BaHfO₆SrTi (space group P4₂/mmc)
functional: DFT-PBEsol
lowest optical phonon at the zone centre (negative if imaginary): -266.1 cm⁻¹

SiSn (space group Pmma)
functional: GFN1-xTB (tight binding)
lowest optical phonon at the zone centre (negative if imaginary): 15.82 cm⁻¹

Pb₃S₂Se (space group I4/mmm), biaxial ε∥ = -0.5%, (001) plane
functional: PET-OMat-S (machine-learned potential)
lowest optical phonon at the zone centre (negative if imaginary): 15.34 cm⁻¹

SnS₂ (tin disulfide), nanosheet, uniaxial Δa/a0 = +4% at fixed transverse dimensions, with a the shortest lattice vector
functional: MACE-MPA-0 (machine-learned potential)
lowest optical phonon at the zone centre (negative if imaginary): 190.6 cm⁻¹